DFT results

hexagonal ordered Cs2.5Li0.5As [P6_3/mmc] by r2SCAN+rVV10 -> valence-band hole effective mass within the ab plane 1.9 m₀, hole effective mass along c 7.9 m₀
monoclinic MnSb2S4 [C2/m] by r2SCAN+rVV10 -> mh* (7° from a) 0.66 m₀, effective hole mass parallel to b 0.83 m₀, m* of holes at 7° from the normal to (001) 4.5 m₀
orthorhombic ordered RbI0.2Br0.8 [Immm] by r2SCAN+rVV10 -> effective hole mass parallel to a 1.1 m₀, effective hole mass parallel to b 10 m₀
monoclinic In6IBr5 [C2/m] by r2SCAN+rVV10 -> effective hole mass along a direction tilted 10° from the c axis 0.20 m₀, hole effective mass at 10° from the normal to the bc plane 0.32 m₀, effective hole mass parallel to b 0.44 m₀
triclinic Ti2MnNa3Se6 [P-1] by r²SCAN -> hole effective mass along a direction 9° from [01−1] 2.2 m₀, hole effective mass along a direction 9° from [111] 2.8 m₀, hole effective mass along a direction 25° from [1−1−1] 6.0 m₀
monoclinic AuRbH4 [C2/c] by r²SCAN -> hole effective mass at 8° from the normal to the bc plane 0.47 m₀, effective hole mass parallel to b 2.3 m₀, effective hole mass along a direction tilted 8° from the c axis 2.3 m₀
monoclinic NaK2BO3 [C2] by r²SCAN -> effective hole mass parallel to a 12 m₀, effective hole mass parallel to b 21 m₀
orthorhombic TiAg2Tl2Se4 [C222] by r2SCAN+rVV10 -> effective hole mass parallel to a 0.37 m₀, hole effective mass along c 0.41 m₀
monoclinic C12H10O2S2 [P2_1/c] by r2SCAN+rVV10 -> effective hole mass parallel to b 32 m₀
orthorhombic HgBaCsF6 [Imma] by r²SCAN -> hole effective mass along c 9.5 m₀, effective hole mass parallel to a 15 m₀
tetragonal CuAg3S2 [I4_1/a] by r²SCAN -> valence-band hole effective mass within the ab plane 1.2 m₀, hole effective mass along c 1.4 m₀
monoclinic C6H3ClF3NO [P2_1/c] by r2SCAN+rVV10 -> mh* (9° from a) 15 m₀, effective hole mass parallel to b 34 m₀, m* of holes at 9° from the normal to (001) 42 m₀
Sr2ZnTiS5 [Cmc21] by r²SCAN -> effective hole mass parallel to a 0.94 m₀, hole effective mass along c 0.95 m₀, effective hole mass parallel to b 1.9 m₀
hexagonal CaFrI3 [P6_3/mmc] by r2SCAN+rVV10 -> valence-band hole effective mass within the ab plane 0.98 m₀, hole effective mass along c 2.4 m₀
LiCdPO4 [Pnma] by r²SCAN -> effective hole mass parallel to b 2.6 m₀, effective hole mass parallel to a 3.1 m₀, hole effective mass along c 4.0 m₀
Cs3Rb3ZnF8 [R-3m] by r²SCAN -> hole effective mass along c 28 m₀
orthorhombic PaCuKSe3 [Cmcm] by r2SCAN+rVV10 -> effective hole mass parallel to a 29 m₀
orthorhombic Pb4RaS5 [Immm] by r2SCAN+rVV10 -> effective hole mass parallel to b 0.25 m₀, hole effective mass along c 0.38 m₀, effective hole mass parallel to a 0.43 m₀
tetragonal Cu2Sm3NdO8 [P4mm] by r²SCAN -> valence-band hole effective mass within the ab plane 0.34 m₀
tetragonal ordered Hg0.5Cd0.5Te [P-4m2] by r2SCAN+rVV10 -> valence-band hole effective mass within the ab plane 0.53 m₀, hole effective mass along c 0.54 m₀
Cs2ReO2Cl4 [I4/mmm] by r2SCAN+rVV10 -> valence-band hole effective mass within the ab plane 4.1 m₀, hole effective mass along c 13 m₀
trigonal Pb2Rb2AsP [P3m1] by r2SCAN+rVV10 -> valence-band hole effective mass within the ab plane 0.77 m₀, hole effective mass along c 0.29 m₀
monoclinic cadmium arsenate [P2_1/c] by r²SCAN -> hole effective mass along a direction 16° from [10−1] 2.4 m₀, hole effective mass along a direction 3° from [101] 5.6 m₀, effective hole mass parallel to b 14 m₀
trigonal MnMg2GdH8 [P-3m1] by r²SCAN -> valence-band hole effective mass within the ab plane 5.4 m₀, hole effective mass along c 1.1 m₀